Simulation summary

ScZrRuFe (F-43m); HSE06; computed band gap E_g 0.00 eV
RbP3 (I4/mcm, No. 140); LDA; formation energy per atom 0.15 eV/atom
HfZr2In9 (Fmmm); PBEsol; incompressibility 89 GPa
SrCaNCl (R-3m); MGGAC; m_e* 0.57 mₑ